GeNi8Si7 (space group Pm), +3.6% uniaxial strain along [001] by PET-OMat-S (machine-learned potential) → cell volume per atom 12 Å³/atom
In (space group Pm-3m) by PET-MAD-S 1.6 (machine-learned potential) → elastic constant C11 84.50 GPa, elastic constant C12 21.06 GPa, elastic constant C44 -2.13 GPa
Bi2EuMg2 (space group P-3m1), +1.6% biaxial strain in the (0001) plane by LDA → density of states within about 0.2 eV of the Fermi energy 0.776 states/eV per atom, spin polarization around the Fermi energy 96.64 %, maximum local spin moment 6.823 Bohr magnetons
α-elemental boron, +2.4% shear strain between [1-100] and [0001] by PBEsol → lowest zone-centre optic mode frequency (negative when imaginary) 488.6 cm^-1, one-third of the trace of the high-frequency dielectric tensor 9.564, long-wavelength index of refraction (isotropic average) 3.092; vs experimental value: unstrained B (beta-rhombohedral, R-3m): electronic permittivity 8.4 (polycrystal, short-wavelength side of the 21 um absorption band); unstrained B (phase not stated): refractive index 3.4
Ga3InTe4 (space group P3m1) by MACE-MPA-0+D3(BJ) (machine-learned potential) → cell volume per atom 30 Å³/atom
ZrMoN2 (space group P-3m1), -2% uniaxial strain along [1-100] by LDA → cell volume per atom 11 Å³/atom
HfZr2Nb2N5 (space group I4mm), at 10 GPa by LDA → density of states within about 0.2 eV of the Fermi energy 0.330 states/eV per atom
As2GaIn2N (space group P3m1), at 4.5 GPa by PBE → cell volume per atom 22 Å³/atom
BeZnSeTe (space group P3m1) by PBEsol → incompressibility 60 GPa
Mo3Se8V (space group Pmm2), +4.5% shear strain between [001] and [010] by optB88-vdW → density of states within about 0.4 eV of the Fermi energy 0.303 states/eV per atom, energy difference ΔE with respect to the unstrained lattice 1.307 meV atom⁻¹, shear stress 0.396 GPa
Co11Ti5 (space group P4mm), +1.6% biaxial strain in the (100) plane by MEAM (force field) → energy difference ΔE with respect to the unstrained lattice 3.775 meV atom⁻¹, average in-plane stress (tensile positive) 3.119 GPa
B6N5P (space group R32) by PBE0@PBE → calculated energy band gap 3.3 eV
SrHfC3N6 (space group R3) by LDA → calculated energy band gap 3.4 eV
Mn2O10P2Sr (space group Fddd) by PBE+U → cell volume per atom 12 Å³/atom
CdZnO2 (space group Cm), started as Cm (form 2) by PET-OMat-S (machine-learned potential) → cell volume per atom 15 Å³/atom
C12GeSn (space group R3m) by GFN1-xTB (tight binding) → incompressibility 338 GPa
Sr3SSe2 (space group P-6m2) by PET-OMat-S+D3(BJ) (machine-learned potential) → elastic constant C44 30.18 GPa
aluminium nitride (space group F-43m) by PBEsol → calculated density 3.241 g cm⁻³, avg. NN distance r_NN 1.896 Å, length of lattice vector a 4.379 Å, ⟨d⟩ from the Al site to its 4 NNs 1.896 Å; vs experimental value: a = 4.38 Å (zincblende, 298 K); AlN (hexagonal, P63mc): density 3.2 g/cm³
In3N8Sc2Y3 (space group Cm) by r2SCAN → cell volume per atom 13 Å³/atom
Ga2InO6Sc (space group R3) by PET-OMat-S (machine-learned potential) → cell volume per atom 11 Å³/atom
rhombohedral BFO (space group R3c), -2.25% biaxial strain in the (0001) plane by PBE → strain along the (0001) plane normal 1.837 %
GeHfO4 (space group P21/c) by MACE-MPA-0 (machine-learned potential) → ΔE_f -2.7 eV atom⁻¹
FeSi-type cobalt monogermanide by LDA → ΔE_f -0.3 eV atom⁻¹
HfS2Se2W (space group P3m1) by PBE+D3(BJ) → density of states within about 0.2 eV of the Fermi energy 0.168 states/eV per atom